| Formula | System | Functional | Remark | log10 of the pseudo-first-order rate constant (s⁻¹) for reaction of a free site with the gas at 1 Torr and 100 °C | log10 of the pseudo-first-order rate constant (s⁻¹) for reaction of a free site with the gas at 1 Torr and 200 °C | log10 of the pseudo-first-order rate constant (s⁻¹) for reaction of a free site with the gas at 1 Torr and 300 °C | log10 of the pseudo-first-order rate constant (s⁻¹) for reaction of a free site with the gas at 1 Torr and 400 °C |
|---|---|---|---|---|---|---|---|
| β-Si3N4(0001) with 6.0 NH2 and 6.0 NH per nm² | reaction N-SiH2(NHtBu)* + H → N-SiH(NHtBu)* + H2 (hydrogen abstraction by a radical; following N-H* + SiH2(NHtBu)2 → N-SiH2(NHtBu)* + tBuNH2; the grafted Si is bonded to one NH of the surface), 1.50 nm² cell | transition-state theory on RPBE//r2SCAN+rVV10 | not checked against measurements | 4.1 | 4.4 | 4.6 | 4.7 |